Simulation summary

Formula & Space group & Case & Theory & Remark & Result \\
\hline
(0001) GaN capped with Al2O3 & - & O atom (bonded to 3 Al at 1.68 to 1.98 Å; 2.6 Å from the defect's centre; 2.9 Å into the amorphous Al2O3 from the interface at the Ga face (0001) of GaN) at an O vacancy (charge +2; 4.8 Å into the amorphous Al2O3 from the interface at the Ga face (0001) of GaN) in a stack & PBEsol ΔSCF on HSE06 geometries & atoms' shifts narrowly missed their lab check; one small model of the interface; the glass has partly ordered; includes a wider rearrangement of the stack; not converged with the cell's size & O 1s BE shift vs. the same atom without the defect 1.21 eV; O 1s binding-energy shift excluding final-state screening, vs. the same atom with no defect 1.29 eV \\
gas-phase dissociation Fe(C2Me2)(CO)3⁺ → Fe(CO)3⁺ + MeC≡CMe & - & C2Me2: 2-butyne & ωB97M-V//ωB97X-D3(BJ) & not checked against measurements; far from the other functionals; a ground state's spin is unsure & 0 K dissociation energy 1.61 eV \\
neutral complex [Ru(HO2)2(OH)(H2O)3] in water & - & octahedral, doublet, ligand bound by 2 O, protonated at O ×2; ligand, in any protonation state: peroxide & B3LYP-D4/C-PCM with no outer waters & - & O–H bond length for the most positively charged H 0.972 Å; ZPE 324.4 kJ/mol; number of atoms directly bonded to the ruthenium atom 6 \\
neutral P atom interacting with a neutral Kr atom in vacuum & - & zero of energy at infinitely separated atoms, lowest electronic state obtained & scalar-relativistic LDA & not checked against measurements & interaction energy at a separation of 1.8 Å 4.296 eV; interaction energy at a separation of 2 Å 2.120 eV; interaction energy at a separation of 2.2 Å 1.287 eV; interaction energy at a separation of 2.4 Å 1.038 eV; interaction energy at a separation of 2.6 Å 0.472 eV; interaction energy at a separation of 2.8 Å 0.176 eV \\
gas-phase dissociative electron attachment e⁻ + GeH3(NEt2) → GeH3⁻ + NEt2 & - & - & PBE0-D3(BJ)//ωB97X-D3(BJ) & not checked against measurements & thermodynamic threshold energy at 0 K 1.23 eV \\
a free-standing (-101) film of 4 cation layers cut from monoclinic (P21/c) Hf0.5Zr0.5O2 & - & Hf and Zr in alternate planes, bare & r2SCAN+rVV10 & not checked against measurements; the film left that phase as it relaxed, and what it became depends on the search & excess stress per surface in the direction of the 5.21 Å cell edge (positive values tensile) -2.60 N/m; excess in-plane normal force per unit width per face perpendicular to the 5.21 Å cell edge (positive in tension) 1.49 N/m; absolute off-diagonal in-plane component of the excess stress tensor per face, with one axis along the 5.21 Å cell edge 0.01 N/m \\
Si2N2O & Cmc21 & C on N's site next to interstitial H, charge -1, spin 1/2, about C1 symmetry, nucleus: Si with 1 O at 1.64 Å, 2 N at 1.73 to 1.74 Å and 1 C at 1.77 Å, 2.21 Å from the atom with the most spin & PBEsol on HSE06 geometries & this charge is never the stable one; the isotropic part lacks core polarization & Fermi-contact hyperfine coupling a for silicon-29 -10.7 MHz; ²⁹Si dipolar hyperfine coupling T (A∥ = a_iso + 2T) -2.09 MHz \\
the gas-phase reaction TiCl2(OiPr)2 → TiCl(OiPr)2 + Cl & - & - & PBE0-D3(BJ) & - & reaction enthalpy for bond cleavage at 298 K 404.7 kJ/mol; reaction entropy at a temperature of 298 K and a pressure of 1 bar 147 J/(mol K) \\